Calculated properties

CH3COCHCOCH3 adsorbate layer on the molybdenum (321) surface, 1.11 nm² cell, acac: acetylacetonate by RPBE//rev-vdW-DF2 (remark: not checked against measurements; a forced packing, past saturation) → E_f/adsorbate (mean) at 4.5 per nm², gas references CH4, H2O and H2 6.08 eV
an adlayer of atomic Mo on Si-terminated Mo5Si3(110), 1.01 nm² cell by rev-vdW-DF2 (remark: not checked against measurements; at best metastable in rev-vdW-DF2; lies above a mixture of thinner and denser layers in rev-vdW-DF2) → E_f per adsorbate at 15.9 nm⁻² (average, referenced to bulk Mo) 0.69 eV
Si/Ti-terminated Ti5Si3(0001) with an adlayer of Cl atoms, surface cell area 1.44 nm² by RPBE//rev-vdW-DF2 (remark: not checked against measurements; its magnetic state may differ from rev-vdW-DF2's; the program warned about an electronic state) → average formation energy per adsorbate at a coverage of 0.7 nm⁻², relative to gas-phase Cl2 -3.15 eV, average formation energy per adsorbate at a coverage of 2.8 nm⁻², relative to gas-phase Cl2 -2.81 eV, average formation energy per adsorbate at a coverage of 11.1 nm⁻², relative to gas-phase Cl2 -1.42 eV
an adlayer of TaCp on N-terminated ε-TaN(10-11), 1.96 nm² cell by r2SCAN+rVV10//rev-vdW-DF2 (remark: not checked against measurements) → average formation energy per adsorbate with respect to solid Ta, CH4 gas and H2 gas, 0.5 adsorbates/nm² 4.48 eV, average formation energy per adsorbate with respect to solid Ta, CH4 gas and H2 gas, 1.0 adsorbates/nm² 4.45 eV, average formation energy per adsorbate with respect to solid Ta, CH4 gas and H2 gas, 1.5 adsorbates/nm² 4.49 eV, average formation energy per adsorbate with respect to solid Ta, CH4 gas and H2 gas, 2.0 adsorbates/nm² 4.45 eV, average formation energy per adsorbate with respect to solid Ta, CH4 gas and H2 gas, 2.6 adsorbates/nm² 4.51 eV, average formation energy per adsorbate with respect to solid Ta, CH4 gas and H2 gas, 3.1 adsorbates/nm² 4.51 eV
NH2/Pt(111), surface cell area 1.29 nm² by r2SCAN+rVV10//rev-vdW-DF2 → ΔEf per adsorbate at 0.8 nm^-2 vs. NH3(g) and H2(g), mean -0.31 eV, ΔEf per adsorbate at 3.1 nm^-2 vs. NH3(g) and H2(g), mean -0.19 eV, ΔEf per adsorbate at 4.7 nm^-2 vs. NH3(g) and H2(g), mean -0.08 eV, ΔEf per adsorbate at 6.2 nm^-2 vs. NH3(g) and H2(g), mean 0.03 eV, ΔEf per adsorbate at 9.3 nm^-2 vs. NH3(g) and H2(g), mean 0.15 eV, ΔEf per adsorbate at 10.9 nm^-2 vs. NH3(g) and H2(g), mean 0.21 eV
adsorption layer of OH on the (10-11) facet of hexagonal MoSi2 with silicon termination, surface cell area 1.07 nm² by r2SCAN+rVV10//rev-vdW-DF2 (remark: not checked against measurements; the surface itself rearranges; a forced packing, past saturation) → ΔEf per adsorbate at 17.8 nm^-2 vs. H2O(g) and H2(g), mean -0.84 eV
adlayer of MeCp on Hf/N-terminated HfN(100), surface cell area 1.54 nm² by RPBE//rev-vdW-DF2 (remark: not checked against measurements) → ΔEf per adsorbate at 0.6 nm^-2 vs. CH4(g) and H2(g), mean 6.38 eV, ΔEf per adsorbate at 1.3 nm^-2 vs. CH4(g) and H2(g), mean 6.48 eV, ΔEf per adsorbate at 1.9 nm^-2 vs. CH4(g) and H2(g), mean 6.49 eV, ΔEf per adsorbate at 2.6 nm^-2 vs. CH4(g) and H2(g), mean 6.65 eV, ΔEf per adsorbate at 3.2 nm^-2 vs. CH4(g) and H2(g), mean 6.99 eV
atomic Ni adlayer on Al/Ni-terminated NiAl(110), surface cell area 0.94 nm² by RPBE//rev-vdW-DF2 (remark: not checked against measurements; lies above a mixture of thinner and denser layers in rev-vdW-DF2) → E_f per adsorbate at 4.3 nm⁻² (average, referenced to bulk Ni) 0.56 eV, E_f per adsorbate at 8.5 nm⁻² (average, referenced to bulk Ni) 0.35 eV, E_f per adsorbate at 12.8 nm⁻² (average, referenced to bulk Ni) 0.25 eV
NH2/Cu(111), surface cell area 0.9 nm² by rev-vdW-DF2 → ΔEf per adsorbate at 1.1 nm^-2 vs. NH3(g) and H2(g), mean 0.07 eV, ΔEf per adsorbate at 4.4 nm^-2 vs. NH3(g) and H2(g), mean 0.06 eV, ΔEf per adsorbate at 6.7 nm^-2 vs. NH3(g) and H2(g), mean 0.08 eV, ΔEf per adsorbate at 8.9 nm^-2 vs. NH3(g) and H2(g), mean 0.06 eV, ΔEf per adsorbate at 11.1 nm^-2 vs. NH3(g) and H2(g), mean 0.37 eV, ΔEf per adsorbate at 13.3 nm^-2 vs. NH3(g) and H2(g), mean 0.53 eV
adlayer of Cp on Si-terminated tetragonal WSi2(112), surface cell area 1.66 nm² by RPBE//rev-vdW-DF2 (remark: not checked against measurements; the surface itself rearranges; at best metastable in rev-vdW-DF2; a forced packing, past saturation) → ΔEf per adsorbate at 5.4 nm^-2 vs. CH4(g) and H2(g), mean 7.53 eV
CH2CHCH2 overlayer on NiSi(111) with both Ni and Si exposed, surface cell area 1.16 nm² by RPBE//rev-vdW-DF2 (remark: not checked against measurements; the surface itself rearranges; lies above a mixture of thinner and denser layers in rev-vdW-DF2) → ΔEf per adsorbate at 4.3 nm^-2 vs. CH4(g) and H2(g), mean 3.36 eV
adlayer of acac on Ru/Si-terminated CsCl-type RuSi(110), 1.7 nm² cell, acac: acetylacetonate by RPBE//rev-vdW-DF2 (remark: not checked against measurements) → E_f/adsorbate (mean) at 0.6 per nm², gas references CH4, H2O and H2 6.73 eV, E_f/adsorbate (mean) at 1.2 per nm², gas references CH4, H2O and H2 6.73 eV, E_f/adsorbate (mean) at 1.8 per nm², gas references CH4, H2O and H2 6.96 eV, E_f/adsorbate (mean) at 2.4 per nm², gas references CH4, H2O and H2 7.12 eV, E_f/adsorbate (mean) at 2.9 per nm², gas references CH4, H2O and H2 7.23 eV, E_f/adsorbate (mean) at 3.5 per nm², gas references CH4, H2O and H2 7.46 eV
adlayer of TiCp on N/Ti-terminated TiN(100), surface cell area 1.07 nm² by r2SCAN+rVV10//rev-vdW-DF2 (remark: not checked against measurements; lies above a mixture of thinner and denser layers in rev-vdW-DF2; may be too high, as it was run without spin) → average formation energy per adsorbate with respect to solid Ti, CH4 gas and H2 gas, 1.9 adsorbates/nm² 5.14 eV
adlayer of atomic Sc on Sc/Si-terminated ScSi(010) (axes c < a < b), surface cell area 1.16 nm² by optB88-vdW//rev-vdW-DF2 (remark: not checked against measurements; lies above a mixture of thinner and denser layers in rev-vdW-DF2) → E_f per adsorbate at 3.4 nm⁻² (average, referenced to bulk Sc) 0.64 eV, E_f per adsorbate at 8.6 nm⁻² (average, referenced to bulk Sc) 0.27 eV
NH/Ir(211), surface cell area 1.09 nm² by r2SCAN+rVV10//rev-vdW-DF2 → ΔEf per adsorbate at 0.9 nm^-2 vs. NH3(g) and H2(g), mean -0.45 eV, ΔEf per adsorbate at 3.7 nm^-2 vs. NH3(g) and H2(g), mean -0.20 eV, ΔEf per adsorbate at 5.5 nm^-2 vs. NH3(g) and H2(g), mean 0.00 eV, ΔEf per adsorbate at 7.3 nm^-2 vs. NH3(g) and H2(g), mean 0.16 eV, ΔEf per adsorbate at 9.1 nm^-2 vs. NH3(g) and H2(g), mean 0.28 eV, ΔEf per adsorbate at 11.0 nm^-2 vs. NH3(g) and H2(g), mean 0.37 eV
adsorbed layer of SiH3 on Si-terminated MnP-type RhSi(011), indexed with b < a < c, surface cell area 1.58 nm² by rev-vdW-DF2 (remark: not checked against measurements; at best metastable in rev-vdW-DF2) → ΔEf per adsorbate at 0.6 nm^-2 vs. SiH4(g) and H2(g), mean -1.14 eV, ΔEf per adsorbate at 8.2 nm^-2 vs. SiH4(g) and H2(g), mean -0.63 eV, ΔEf per adsorbate at 8.8 nm^-2 vs. SiH4(g) and H2(g), mean -0.56 eV
adsorbed layer of I atoms on Si-terminated NbSi2(10-12), surface cell area 1.53 nm² by optB88-vdW//rev-vdW-DF2 (remark: not checked against measurements) → average formation energy per adsorbate at a coverage of 0.7 nm⁻², relative to gas-phase I2 -1.67 eV, average formation energy per adsorbate at a coverage of 2.6 nm⁻², relative to gas-phase I2 -1.69 eV, average formation energy per adsorbate at a coverage of 3.9 nm⁻², relative to gas-phase I2 -1.64 eV, average formation energy per adsorbate at a coverage of 5.2 nm⁻², relative to gas-phase I2 -1.63 eV
SiH/Co(0001), surface cell area 0.85 nm² by r2SCAN+rVV10//rev-vdW-DF2 (remark: not checked against measurements; its magnetic state may differ from rev-vdW-DF2's) → ΔEf per adsorbate at 9.4 nm^-2 vs. SiH4(g) and H2(g), mean -1.19 eV, ΔEf per adsorbate at 11.8 nm^-2 vs. SiH4(g) and H2(g), mean -0.99 eV, ΔEf per adsorbate at 14.1 nm^-2 vs. SiH4(g) and H2(g), mean -0.91 eV, ΔEf per adsorbate at 15.3 nm^-2 vs. SiH4(g) and H2(g), mean -0.76 eV, ΔEf per adsorbate at 18.8 nm^-2 vs. SiH4(g) and H2(g), mean -0.22 eV
an adlayer of atomic Cl on Mo/N-terminated β-Mo2N(001), 1.08 nm² cell by r2SCAN+rVV10//rev-vdW-DF2 (remark: not checked against measurements) → average formation energy per adsorbate at a coverage of 10.2 nm⁻², relative to gas-phase Cl2 -2.40 eV, average formation energy per adsorbate at a coverage of 11.1 nm⁻², relative to gas-phase Cl2 -2.28 eV
CN/Al3Ta(110) adlayer system with Al termination, surface cell area 1.4 nm² by rev-vdW-DF2 (remark: not checked against measurements; the surface itself rearranges) → E_f/adsorbate (mean) at 4.3 per nm², gas references CH4, NH3 and H2 2.07 eV, E_f/adsorbate (mean) at 5.7 per nm², gas references CH4, NH3 and H2 2.10 eV
CHC overlayer on δ-Ni2Si(100) with Ni termination (Miller indices for b < a < c), surface cell area 1.05 nm² by optB88-vdW//rev-vdW-DF2 (remark: not checked against measurements; the surface itself rearranges) → ΔEf per adsorbate at 8.6 nm^-2 vs. CH4(g) and H2(g), mean 3.65 eV
an adlayer of CN on Si-terminated HfSi(210) (axes b < c < a), 1.07 nm² cell by optB88-vdW//rev-vdW-DF2 (remark: not checked against measurements) → E_f/adsorbate (mean) at 0.9 per nm², gas references CH4, NH3 and H2 1.75 eV, E_f/adsorbate (mean) at 1.9 per nm², gas references CH4, NH3 and H2 1.83 eV, E_f/adsorbate (mean) at 3.7 per nm², gas references CH4, NH3 and H2 1.87 eV, E_f/adsorbate (mean) at 5.6 per nm², gas references CH4, NH3 and H2 2.00 eV, E_f/adsorbate (mean) at 13.1 per nm², gas references CH4, NH3 and H2 3.12 eV
overlayer of bromine adatoms on the ZrSi2(021) slab terminated by Si (bulk axes c < a < b), surface cell area 0.92 nm² by r2SCAN+rVV10//rev-vdW-DF2 (remark: not checked against measurements) → average formation energy per adsorbate at a coverage of 1.1 nm⁻², relative to gas-phase Br2 -2.43 eV, average formation energy per adsorbate at a coverage of 2.2 nm⁻², relative to gas-phase Br2 -2.41 eV, average formation energy per adsorbate at a coverage of 3.3 nm⁻², relative to gas-phase Br2 -2.37 eV, average formation energy per adsorbate at a coverage of 4.4 nm⁻², relative to gas-phase Br2 -2.22 eV, average formation energy per adsorbate at a coverage of 5.5 nm⁻², relative to gas-phase Br2 -2.11 eV, average formation energy per adsorbate at a coverage of 6.6 nm⁻², relative to gas-phase Br2 -2.04 eV
NH overlayer on CoSi2(110) with both Co and Si exposed, surface cell area 1.21 nm² by optB88-vdW//rev-vdW-DF2 (remark: not checked against measurements; the surface itself rearranges; at best metastable in rev-vdW-DF2) → ΔEf per adsorbate at 12.4 nm^-2 vs. NH3(g) and H2(g), mean -0.33 eV